Calculated properties

Compound  Space group  Case  Method  Surface energy [J/m²]
Cs₂SnCl₆  P3̄m1  (101̄0) slab, 18.7 Å film  HSE06  0.09